DFT results

the reaction WO2Cl2* + Si* → WO2Cl* + SiCl* on Si-terminated tetragonal WSi2(112) precovered with 12.9 O per nm² (simulation cell of 1.24 nm² in the surface plane) was studied in harmonic transition-state theory on rev-vdW-DF2 (remark: this method missed its lab check on clean surfaces' barriers; the surface itself rearranges; the layer rearranges into a higher form than its reference, and a lower one may exist; an adsorbed state may be short-lived; the barrier may be far too high, as the path may not begin at the reactant's lowest pose; may include a further rebuilding of the surface; only an estimate, as no saddle converged), where its base-10 logarithm of the per-site reverse rate constant in s⁻¹ at 300 °C and unit coverages equals -25.0.
A Zn atom (bonded to 4 O; 3.54 Å from the defect) at interstitial H (charge -1; as H on metal; nearest metals Zn at 1.6 Å, Zn at 1.8 Å, Zn at 3.1 Å, Zn at 3.2 Å and Ga at 3.3 Å) in gallium zinc oxide (amorphous, 1 Ga per 5 Zn) was studied in DFT-r2SCAN (remark: not checked against measurements; a learned potential made the glass; usually not the lowest form at this charge; without the cell's charged background, about 0.2 eV higher per unit of positive charge; with the core hole its sign may differ), where its initial-state contribution to the Zn 1s binding energy shift from the average over Zn atoms in the defect-free film equals -0.29 eV and its initial-state Zn 1s core-level binding energy shift relative to the same atom in the defect-free structure equals 0.01 eV.
Within harmonic transition-state theory on rev-vdW-DF2, the reaction Ru(Me-amd)2(CO)2* → Ru(Me-amd)2(CO)* + CO* on Ru(10-15) precovered with 5.9 Al per nm² (1.69 nm² cell, Me-amd: N,N'-dimethylacetamidinate) (remark: this method missed its lab check on clean surfaces' barriers; only an estimate, as no saddle converged; may be too fast, as any rise to the separated fragments isn't counted; further bonds break past the saddle) is found to have a lg(k_fwd/s⁻¹) at 200 °C of 9.4, a lg(k_fwd/s⁻¹) at 300 °C of 10.2, a lg(k_fwd/s⁻¹) at 400 °C of 10.7 and a log10 of the fraction of gas-phase collisions with the surface that lead to reaction at 300 °C of 0.0.
Within LC-ωPBE-D3(BJ)/SMD//B3LYP-D4, the aqueous cleavage of the Al-N bond of AlF2(H2O)-NHAl(OH)2(H2O) (a cluster model of AlN) by OH⁻ (3 further explicit waters, etchant at 1 mol/L, hydrolysis) (remark: this method missed its lab check; the change with temperature is unreliable; the metal has fewer neighbors than in many solids, so may react far more easily than its film; the metal may hold too few waters; ωB97M-V's barriers on metals are below measured ones; forms with a further bridge, which can be much lower, were left out) is found to have a log10 of the per-bond transition state theory rate in s⁻¹ at 80 °C in 1 M etchant of 6.8.
Within DFT-HSE06, V_As defect in the interface region of Al₂O₃ on In₀.₅Ga₀.₅As(110) (IF 1, upper (110) In₀.₅Ga₀.₅As face against Al₂O₃, depth 5.0 Å in In₀.₅Ga₀.₅As, NN: 2 Ga, 2 In) (remark: one site in one model) is found to have a total spin magnetisation in charge state -2 of 1 Bohr magnetons, a shortest Ga-In internuclear distance across the vacancy with the defect in charge state -2 of 2.76 Å and a largest local magnetic moment by Hirshfeld analysis, on In, charge state -2 of 0.20 Bohr magnetons.
Within harmonic transition-state theory on r²SCAN+rVV10//rev-vdW-DF2, the reaction AlH3(N(CH3)3)* → AlH2(N(CH3)3)* + H* on Al-terminated RuAl(100) precovered with 2.5 (EtCp) per nm² (simulation cell of 1.61 nm² in the surface plane) (remark: the same calculation in rev-vdW-DF2 missed its lab check on clean surfaces' barriers; the layer rearranges into a higher form than its reference, and a lower one may exist; the search may have missed a lower arrangement of the layer; any barrier to entering the layer is left out; may be too fast, as any rise to the separated fragments isn't counted) is found to have a log10(reaction probability per collision from the gas) at 300 °C, site blocking by the layer ignored of -2.0.
A Zn atom (bonded to 4 O; 2.54 Å from the defect) at interstitial H (charge -1; as a hydroxyl; nearest metals Zn at 2.4 Å, Zn at 2.5 Å, Zn at 2.7 Å, Zn at 2.8 Å and In at 2.8 Å) in indium zinc oxide (amorphous, 1 In per 5 Zn) was studied in DFT-r2SCAN (remark: not checked against measurements; a learned potential made the glass; it may ionize in a larger cell; metals trap two of the electrons, and in HSE06 such forms are almost never as stable as charge +1; includes a lasting rearrangement of the glass; without the cell's charged background, about 0.2 eV higher per unit of positive charge; with the core hole its sign may differ), where its initial-state contribution to the Zn 1s binding energy shift from the average over Zn atoms in the defect-free film equals 0.29 eV and its initial-state Zn 1s core-level binding energy shift relative to the same atom in the defect-free structure equals 0.15 eV.
Within HSE06 ΔSCF on r²SCAN geometries, a Ga atom (with a share of the trapped electrons; neighbours O at 1.87, 1.88 and 1.90 Å; nearest metal Ga at 2.46 Å; 1.63 Å from the defect) at an O vacancy (charge 0; the missing O was bonded to 3 Ga; nearest metals Ga at 1.5 Å, Ga at 1.6 Å, Ga at 2.1 Å, Ga at 3.6 Å and Ga at 3.7 Å) in gallium zinc oxide (amorphous, 5 Ga per 1 Zn) (remark: not checked against measurements; a learned potential made the glass) is found to have a Ga 2p chemical shift in binding energy, referenced to the average of all Ga sites in the defect-free film of -0.35 eV.
Within r²SCAN-D4/SMD//B3LYP-D4, the aqueous oxidation of the Ge-Si bond of GeH2(OH)-SiH3 (a cluster model of SiGe) by H2SO5 (3 further explicit waters, etchant at 1 mol/L, its parts already together, multistep oxidation) (remark: this method missed its lab check; ωB97M-V's barriers for Ge and SiGe are far above those from measured etch rates) is found to have an effective activation Gibbs energy at 25 °C (maximum rise above the lowest preceding minimum, reactants included) of 66.8 kJ/mol and a decadic logarithm of the Eyring–Polanyi rate per bond in s⁻¹ at 25 °C with the pre-formed etchant complex at 1 mol dm⁻³ of 1.1.
Within DFT (LDA), perovskite BaTiO3 with 1 In for Ti and 1 F for O in 8 formula units (lowest arrangement found, stress-free, space group P1, pseudocubic axes a ≤ b ≤ c, single domain at 0 K and fixed strain) (remark: the same calculation in r2SCAN+rVV10 missed its lab check; seems to include a switch that may be irreversible; the cell is polar, so this may be a frozen ferroelectric's response) is found to have a large-signal ε_r (E ∥ a, ±1 MV/cm) of 200, an induced polarization along the a axis at 1 MV/cm for the stiffer field polarity of 4.80 μC cm⁻², a dielectric energy density under 1 MV/cm applied in the less polarizable sense along a of 2.17 J/cm³, a change in a-axis polarization from 0 to 1 MV/cm for the field polarity with the larger response of 30.52 μC cm⁻² and a stored energy density at 1 MV/cm along a (softer field polarity) of 3.61 J/cm³.
One impact of a neutral 25 eV Ar atom on α-cristobalite SiO₂(101) with 4.9 × 10¹⁴ Cl atoms/cm² (normal incidence, aimed 0.1 Å from the highest Si atom, on a line passing 0.79 Å from an Cl 1.9 Å above the top and 0.10 Å from an Si at the top, slab at 0 K, depths below the host's highest atom, negative above it) was studied in r²SCAN molecular dynamics (remark: one trajectory, not a mean), where its projectile depth position (t = 1.2 fs) equals -5.45 Å, its projectile depth position (t = 7.1 fs) equals -4.80 Å, its projectile depth position (t = 13 fs) equals -4.16 Å, its projectile depth position (t = 19 fs) equals -3.54 Å, its projectile depth position (t = 24.3 fs) equals -3.12 Å and its projectile depth position (t = 29 fs) equals -2.86 Å.
(111)-oriented polar orthorhombic HfO₂ (space group Pca2_1) between short-circuited (0001)-oriented ruthenium electrodes (6 cation planes thick, hcp Ru strained to fit the film, abrupt single-domain model, polarization counted from cubic fluorite, with 1/2 H added for each outermost cation at its top interface, polarized away from the top interface) was studied in LDA on r²SCAN+rVV10 geometries (remark: the same calculation in HSE06 missed its lab check), where its Φ_n (P pointing away from the interface) equals 1.86 eV, its electron barrier height for polarization directed toward the interface equals 1.94 eV, its p-type SBH (polarization away from the interface) equals 2.42 eV and its hole barrier height for polarization directed toward the interface equals 2.33 eV.